Calculated properties

formula; system; theory; remark; trap energy ET − EV for the +1/0 transition, with respect to the Si0.75Ge0.25 valence band [eV]
SiO2 on Si0.75Ge0.25(001) strained to Si; Si dangling bond (backed by two Si and one Ge, a centre of the Pb family) with added S near the interface, 0.9 Å into the Si0.75Ge0.25 from interface 1; HISS; "one site in one model; a lower structure may be missing; the passivant also bonds to other atoms; the defect moves or rebonds away from this site; the same calculation in HSE06 missed its lab check"; 0.25